Relaxed structures from a DFT study of Si3Ge (P-4m2) with Bi on 1.56% of the Ge sites (1.9×10²⁰ cm⁻³); ordered alloy, periodic array of neutral dopants, at the undoped r2SCAN lattice

They can include metastable forms, forms that only their symmetry keeps from distorting, and reference structures, such as a clean host or a free molecule. Many lattices were held, and may come from another functional.

A doped cell (1 Bi, 63 Ge and 192 Si atoms), relaxed in r2SCAN on the undoped crystal's lattice:
256
Lattice="0 15.5421 10.9852 15.5421 0 -10.9852 0 15.5421 -10.9852" pbc="T T T"
Si 13.562 13.58 -19.182
Si 13.6 15.542 -17.866
Ge 11.645 11.648 -16.462
Ge 11.65 15.542 -16.47
Si 11.65 9.708 -15.065
Si 7.778 13.597 -15.077
Si 11.656 13.597 -15.069
Si 7.778 17.488 -15.077
Si 11.656 17.487 -15.069
Si 11.65 21.376 -15.065
Si 13.598 5.834 -13.736
Si 9.709 9.711 -13.726
Si 13.596 9.714 -13.73
Si 5.837 13.595 -13.735
Si 9.715 13.599 -13.728
Si 13.598 13.599 -13.728
Si 9.715 17.485 -13.728
Si 13.598 17.485 -13.728
Si 13.596 21.37 -13.73
Si 13.598 7.773 -12.389
Si 9.714 11.656 -12.388
Si 13.599 11.656 -12.387
Si 5.862 15.542 -12.398
Si 9.724 15.542 -12.388
Si 13.602 15.542 -12.388
Si 9.714 19.429 -12.388
Si 13.599 19.428 -12.387
Si 13.598 23.311 -12.389
Ge 11.647 3.895 -10.985
Ge 7.771 7.771 -10.985
Ge 11.656 7.773 -10.986
Ge 3.895 11.647 -10.985
Ge 7.773 11.656 -10.984
Ge 11.656 11.656 -10.985
Ge 3.943 15.542 -10.97
Ge 7.789 15.542 -10.982
Ge 11.663 15.542 -10.985
Ge 7.773 19.428 -10.984
Ge 11.656 19.428 -10.985
Ge 11.656 23.312 -10.986
Si 11.647 1.955 -9.581
Si 7.772 5.83 -9.584
Si 11.654 5.835 -9.578
Si 3.888 9.708 -9.578
Si 7.77 9.712 -9.584
Si 11.656 9.714 -9.582
Si 3.895 13.587 -9.581
Si 7.773 13.598 -9.582
Si 11.656 13.599 -9.583
Si 3.895 17.497 -9.581
Si 7.773 17.486 -9.582
Si 11.656 17.485 -9.583
Si 3.888 21.377 -9.578
Si 7.77 21.372 -9.584
Si 11.656 21.37 -9.582
Si 11.654 25.25 -9.578
Si 7.772 25.254 -9.584
Si 11.647 29.129 -9.581
Si 0 13.407 -9.444
Si 0 17.678 -9.444
Si 9.708 1.944 -8.234
Si 13.562 1.962 -8.197
Si 5.832 5.833 -8.245
Si 9.711 5.83 -8.238
Si 13.595 5.837 -8.236
Si 1.947 9.705 -8.236
Si 5.831 9.713 -8.238
Si 9.711 9.709 -8.245
Si 13.599 9.715 -8.243
Si 1.98 13.58 -8.197
Si 5.834 13.598 -8.234
Si 9.714 13.596 -8.24
Si 13.599 13.598 -8.243
Si 1.98 17.504 -8.197
Si 5.834 17.486 -8.234
Si 9.714 17.488 -8.24
Si 13.599 17.486 -8.243
Si 5.831 21.372 -8.238
Si 9.711 21.375 -8.245
Si 13.599 21.369 -8.243
Si 13.595 25.247 -8.236
Si 9.711 25.255 -8.238
Si 9.713 3.889 -6.895
Si 13.587 3.908 -6.872
Si 5.83 7.771 -6.897
Si 9.712 7.772 -6.897
Si 13.597 7.778 -6.893
Si 1.955 11.634 -6.872
Si 9.708 11.65 -6.906
Si 5.829 11.654 -6.895
Si 13.597 11.656 -6.901
Si 1.943 15.542 -6.881
Si 5.829 15.542 -6.895
Si 9.71 15.542 -6.902
Si 13.595 15.542 -6.904
Si 5.829 19.431 -6.895
Si 9.708 19.434 -6.906
Si 13.597 19.428 -6.901
Si 1.955 19.45 -6.872
Si 5.83 23.314 -6.897
Si 9.712 23.313 -6.897
Si 13.597 23.306 -6.893
Si 9.713 27.196 -6.895
Si 13.587 27.176 -6.872
Ge 7.769 0 -5.492
Ge 3.894 3.897 -5.508
Ge 7.77 3.889 -5.494
Ge 11.645 3.894 -5.477
Ge 0 7.773 -5.494
Ge 3.889 7.773 -5.491
Ge 7.771 7.771 -5.493
Ge 11.653 7.77 -5.491
Ge 3.897 11.648 -5.477
Ge 11.648 11.645 -5.508
Ge 0 11.654 -5.484
Ge 7.773 11.653 -5.494
Ge 0 15.542 -5.478
Ge 3.892 15.542 -5.485
Ge 7.773 15.542 -5.492
Ge 11.654 15.542 -5.501
Ge 0 19.431 -5.484
Ge 3.897 19.436 -5.477
Ge 7.773 19.431 -5.494
Ge 11.648 19.44 -5.508
Ge 3.889 23.312 -5.491
Ge 7.771 23.313 -5.493
Ge 11.653 23.315 -5.491
Ge 7.77 27.195 -5.494
Si 3.908 1.955 -4.113
Si 0 5.829 -4.09
Si 3.889 5.829 -4.091
Si 7.772 5.83 -4.089
Si 0 9.71 -4.083
Si 3.892 9.708 -4.08
Si 7.771 9.712 -4.089
Si 11.654 9.713 -4.091
Si 0 13.595 -4.081
Si 3.886 13.597 -4.084
Si 7.764 13.597 -4.092
Si 11.634 13.587 -4.113
Si 0 17.489 -4.081
Si 3.886 17.487 -4.084
Si 7.764 17.488 -4.092
Si 11.634 17.498 -4.113
Si 0 21.374 -4.083
Si 3.892 21.376 -4.08
Si 7.771 21.372 -4.089
Si 11.654 21.371 -4.091
Si 0 25.255 -4.09
Si 3.889 25.255 -4.091
Si 7.772 25.255 -4.089
Si 3.908 29.129 -4.113
Si 1.962 1.98 -2.788
Si 1.944 5.834 -2.751
Si 13.598 9.708 -2.751
Si 13.58 13.562 -2.788
Si 13.58 17.522 -2.788
Si 1.944 25.25 -2.751
Si 5.837 1.947 -2.75
Si 5.83 5.831 -2.747
Si 9.709 5.832 -2.741
Si 1.946 9.714 -2.745
Si 5.833 9.711 -2.741
Si 9.713 9.711 -2.747
Si 1.944 13.599 -2.742
Si 5.827 13.599 -2.743
Si 9.705 13.595 -2.75
Si 1.944 17.485 -2.742
Si 5.827 17.485 -2.743
Si 9.705 17.489 -2.75
Si 1.946 21.37 -2.745
Si 5.833 21.374 -2.741
Si 9.713 21.373 -2.747
Si 5.83 25.254 -2.747
Si 13.407 15.542 -1.542
Si 1.955 3.895 -1.404
Si 5.835 3.888 -1.407
Si 1.944 7.773 -1.403
Si 5.83 7.77 -1.401
Si 9.712 7.772 -1.401
Si 13.587 11.647 -1.404
Si 1.943 11.656 -1.402
Si 5.828 11.656 -1.403
Si 9.708 11.654 -1.407
Si 1.94 15.542 -1.403
Si 5.818 15.542 -1.403
Si 9.681 15.542 -1.412
Si 1.943 19.428 -1.402
Si 5.828 19.429 -1.403
Si 9.708 19.43 -1.407
Si 13.587 19.437 -1.404
Si 1.944 23.311 -1.403
Si 5.83 23.315 -1.401
Si 9.712 23.312 -1.401
Si 1.955 27.19 -1.404
Si 5.835 27.196 -1.407
Bi 0 0 0
Ge 0 3.943 -0.015
Ge 3.895 3.895 0
Ge 0 7.789 -0.003
Ge 3.886 7.773 -0.001
Ge 7.771 7.771 0
Ge 11.647 11.647 0
Ge 0 11.663 -0.001
Ge 3.886 11.656 0
Ge 7.77 11.656 0.001
Ge 0 15.542 0
Ge 3.879 15.542 0.001
Ge 7.753 15.542 0.003
Ge 11.599 15.542 0.015
Ge 0 19.422 -0.001
Ge 3.886 19.428 0
Ge 7.77 19.428 0.001
Ge 0 23.295 -0.003
Ge 3.886 23.312 -0.001
Ge 0 27.141 -0.015
Si 0 5.862 1.412
Si 0 9.724 1.403
Si 3.886 9.714 1.403
Si 0 13.602 1.403
Si 3.886 13.599 1.402
Si 7.769 13.598 1.403
Si 0 17.482 1.403
Si 3.886 17.485 1.402
Si 7.769 17.486 1.403
Si 0 21.36 1.403
Si 3.886 21.37 1.403
Si 0 25.223 1.412
Si 1.947 5.837 2.75
Si 1.943 9.715 2.743
Si 5.832 9.709 2.741
Si 1.943 13.598 2.742
Si 5.828 13.596 2.745
Si 1.943 17.486 2.742
Si 5.828 17.488 2.745
Si 1.943 21.369 2.743
Si 9.708 13.598 2.751
Si 1.946 7.778 4.092
Si 5.834 11.65 4.08
Si 1.945 11.656 4.084
Si 1.947 15.542 4.081
Si 5.832 15.542 4.083
Si 9.713 15.542 4.09
Si 1.945 19.428 4.084
Si 5.834 19.434 4.08
Si 1.946 23.306 4.092
Ge 0 7.769 5.492
Ge 3.894 11.645 5.477
Ge 0 11.65 5.485
Ge 0 15.542 5.478
Ge 3.889 15.542 5.484
Ge 0 19.434 5.485
Si 0 13.6 6.881
Si 0 17.485 6.881
Si 1.962 13.562 8.197
Si 2.135 15.542 9.444
